Cd₂MgTe₃ (010) (Cc, #9) by the study of adsorption in HSE06 (starting from r²SCAN+rVV10's structures) => O adsorption energy (HSE06) 1.65 eV, S adsorption energy (HSE06) 0.51 eV, E_ads(O) − E_ads(S) (HSE06) 1.14 eV
B₃CoW₃ (130) (Cmcm, #63) by the study of adsorption in HSE06 (starting from r²SCAN's structures) => O adsorption energy (HSE06) -1.452 eV
B6As (R-3m), (01-12) surface by the study of adsorption in HSE06 (starting from r²SCAN's structures) => O adsorption energy (HSE06) 0.54 eV, S adsorption energy (HSE06) -1.53 eV, E_ads(O) − E_ads(S) (HSE06) 2.07 eV
CuPt-ordered GaAlAs2 (R3m), (11-20) surface by the study of adsorption in HSE06 (starting from r²SCAN's structures) => O adsorption energy (HSE06) 0.49 eV, S adsorption energy (HSE06) -0.13 eV, E_ads(O) − E_ads(S) (HSE06) 0.62 eV
PbPo (110) (Fm3̄m, #225) by the study of adsorption in HSE06 (starting from r²SCAN+rVV10's structures) => O adsorption energy (HSE06) 2.12 eV, S adsorption energy (HSE06) 0.86 eV, E_ads(O) − E_ads(S) (HSE06) 1.25 eV
MgS (F-43m), (110) surface by the study of adsorption in HSE06 (starting from r²SCAN's structures) => O adsorption energy (HSE06) 1.59 eV, S adsorption energy (HSE06) 0.79 eV, E_ads(O) − E_ads(S) (HSE06) 0.80 eV
ZnHfN2 (P3m1), (11-20) surface by the study of adsorption in HSE06 (starting from r²SCAN+rVV10's structures) => O adsorption energy (HSE06) 1.45 eV, S adsorption energy (HSE06) -0.44 eV, E_ads(O) − E_ads(S) (HSE06) 1.89 eV
N₄YZr₄ (312̄) (C2/m, #12) by the study of adsorption in HSE06 (starting from r²SCAN's structures) => O adsorption energy (HSE06) -2.692 eV
Nb6RhAu (Pm-3), (100) surface by the study of adsorption in HSE06 (starting from r²SCAN's structures) => O adsorption energy (HSE06) -2.117 eV
MgCdGe2P4 (I-4), (100) surface by the study of adsorption in HSE06 (starting from r²SCAN's structures) => O adsorption energy (HSE06) -0.16 eV, S adsorption energy (HSE06) -1.14 eV, E_ads(O) − E_ads(S) (HSE06) 0.98 eV
As₇In₈P (110) (F4̄3m, #216) by the study of adsorption in HSE06 (starting from r²SCAN+rVV10's structures) (remark: on one of two sides that nearly tie) => O adsorption energy (HSE06) 1.02 eV, S adsorption energy (HSE06) 0.35 eV, E_ads(O) − E_ads(S) (HSE06) 0.67 eV
LaAs2P3 (P21/m), (100) surface by the study of adsorption in HSE06 (starting from r²SCAN+rVV10's structures) => O adsorption energy (HSE06) -0.13 eV, S adsorption energy (HSE06) -0.52 eV, E_ads(O) − E_ads(S) (HSE06) 0.40 eV
NbSiSm (100) (P4/nmm, #129) by the study of adsorption in HSE06 (starting from r²SCAN's structures) => O adsorption energy (HSE06) -3.135 eV